According to r²SCAN+SOC, HfAu2 (I4/mmm) (at 9 GPa) has a density of states within about 0.2 eV of the Fermi level of 0.445 states/eV per atom and a mean Fermi velocity of 3.036 10⁵ m/s. At the DFT-HSE06 level, LiFeSe2 (I-42d) (remark: not the ground state) shows a density of states within about 0.2 eV of the Fermi level of 0.202 states/eV per atom, a spin polarisation near the Fermi level of 100 % and a largest spin moment on one atom of 2.973 μB. At the v2-sregTM level, cubic Ti6IrPd (Pm-3, #200) shows a density of states within about 0.2 eV of the Fermi level of 1.407 states/eV per atom. At the DFT-HSE06 level, orthorhombic Mg3RuPd2InPb2 (Amm2, #38) shows a density of states within about 0.2 eV of the Fermi level of 0.394 states/eV per atom. According to optPBE-vdW, cubic CoCuAs (F-43m, #216) has a density of states within about 0.2 eV of the Fermi level of 0.953 states/eV per atom, a mean Fermi velocity of 3.996 10⁵ m/s, a shear modulus (Hill average) of 25.55 GPa, a Young's modulus (Hill average) of 71.85 GPa, an elastic constant C11 of 145.6 GPa and an elastic constant C12 of 118.1 GPa. At the DFT-r2SCAN level, monoclinic MoNbAs3 (C2/m, #12) (-2.4% (100) biaxial strain) shows a density of states within about 0.2 eV of the Fermi level of 0.463 states/eV per atom, an energy relative to the unstrained cell of 15.40 meV/atom and a mean in-plane stress, positive in tension of -5.923 GPa. According to OFR2, SnTa2Te5Se (Cm) has a density of states within about 0.2 eV of the Fermi level of 0.403 states/eV per atom. At the DFT-HSE06 level, Nb2MoSe4Te2 (P3m1) shows a density of states within about 0.2 eV of the Fermi level of 0.176 states/eV per atom, a spin polarisation near the Fermi level of -44.67 % and a largest spin moment on one atom of 0.703 μB. According to HISS, B19 WIr has a density of states within about 0.2 eV of the Fermi level of 0.480 states/eV per atom and a mean Fermi velocity of 6.403 10⁵ m/s. At the DFT-PBEsol level, rhombohedral Mo2ZnC (R-3m, #166) (fixed Cr2ZnC cell) shows a density of states within about 0.2 eV of the Fermi level of 0.546 states/eV per atom and a mean Fermi velocity of 4.647 10⁵ m/s. At the MS2 level, cubic ScPd2Pb (Fm-3m, #225) shows a density of states within about 0.2 eV of the Fermi level of 0.445 states/eV per atom and a mean Fermi velocity of 5.683 10⁵ m/s. According to WC, L12 Fe3Pt (Pm-3m, #221) has a density of states within about 0.2 eV of the Fermi level of 1.157 states/eV per atom, a mean Fermi velocity of 2.902 10⁵ m/s, a spin polarisation near the Fermi level of -39.54 % and a largest spin moment on one atom of 2.631 μB. Experimentally, it has an ordered moment of 2.7 μB (ordered fcc, for Fe). At the SCAN level, LaPdIn2Si (I4mm) shows a density of states within about 0.2 eV of the Fermi level of 0.281 states/eV per atom. According to PBEsol+U+D3(BJ), tetragonal LuSc2ZnN (P4/mmm, #123) has a density of states within about 0.2 eV of the Fermi level of 0.852 states/eV per atom, a shear modulus (Hill average) of 82.55 GPa, a Young's modulus (Hill average) of 200.0 GPa, an elastic constant C11 of 224.6 GPa, an elastic constant C12 of 79.74 GPa and an elastic constant C13 of 44.01 GPa. According to MS2, monoclinic WGaP (C2, #5) has a density of states within about 0.2 eV of the Fermi level of 0.278 states/eV per atom. At the DFT-r2SCAN level, tetragonal Sc4FeAl3 (P4/mmm, #123) (+1.6% (001) biaxial strain) shows a density of states within about 0.2 eV of the Fermi level of 0.314 states/eV per atom and a mean in-plane stress, positive in tension of 1.651 GPa. According to DFT-HSE06, tetragonal RhPdIn2 (P4/mmm, #123) (input structure: variant 2 in space group P4/mmm) has a density of states within about 0.2 eV of the Fermi level of 0.346 states/eV per atom, a mean Fermi velocity of 6.928 10⁵ m/s, a shear modulus (Hill average) of 42.67 GPa, a Young's modulus (Hill average) of 116.8 GPa, an elastic constant C11 of 188.8 GPa and an elastic constant C12 of 122.0 GPa. At the DFT (LDA) level, MoRhCoCu (F-43m) (remark: not the ground state) shows a density of states within about 0.2 eV of the Fermi level of 1.079 states/eV per atom, a mean Fermi velocity of 1.962 10⁵ m/s and a largest spin moment on one atom of 0.000 μB. At the SG4 level, Au2Ag2Ga (C2/c) shows a density of states within about 0.2 eV of the Fermi level of 0.323 states/eV per atom. At the vdW-DF-C09 level, cubic MoMnFeGa (F-43m, #216) shows a density of states within about 0.2 eV of the Fermi level of 0.315 states/eV per atom, a mean Fermi velocity of 2.628 10⁵ m/s, a shear modulus (Hill average) of 117.8 GPa, a Young's modulus (Hill average) of 307.1 GPa, an elastic constant C11 of 386.6 GPa and an elastic constant C12 of 197.9 GPa. At the DFT-PBEsol level, hexagonal Mg2AgAl (P63/mmc, #194) (fixed Mg2CuAl cell) shows a density of states within about 0.2 eV of the Fermi level of 0.282 states/eV per atom. According to rVV10, cubic PuRh3 (Pm-3m, #221) (+1% (110) biaxial strain) has a density of states within about 0.2 eV of the Fermi level of 4.023 states/eV per atom, a mean Fermi velocity of 1.113 10⁵ m/s, an energy relative to the unstrained cell of 2.760 meV/atom and a mean in-plane stress, positive in tension of 2.765 GPa. At the rVV10+SOC level, tetragonal TaNTe (P4/nmm, #129) (fixed UNTe cell) shows a density of states within about 0.2 eV of the Fermi level of 0.526 states/eV per atom. According to DFT-r2SCAN, orthorhombic Hg3AlSn4 (Cmmm, #65) (fixed In3AlSn4 cell) (remark: doubtful) has a density of states within about 0.2 eV of the Fermi level of 0.439 states/eV per atom.